clean MgO(100), surface O atom (bonded to 4 Mg, and to Si of the adsorbate; 0.7 Å above the adsorbate-free surface's top heavy atom) beside the adsorbed product of the step Si2Cl6 → SiCl3* + SiCl3* (SiCl3 = trichlorosilyl), surface coverage 0.71 nm⁻² | r²SCAN+rVV10 (remark: the product may have lower forms) | smallest bond length d(O–Mg): 2.26 Å | longest O–Mg bond length: 2.42 Å | O(surface)-Si(adsorbate) bond distance: 1.62 Å